- In2MnAlO6 [No. 187], m/n superlattice, m = 1, n = 1: PBEsol D(E) averaged from about 0.4 eV below to about 0.4 eV above EF 0.088 states/eV per atom, spin polarisation near the Fermi level -13.69 %, maximum local spin moment 3.305 μ_B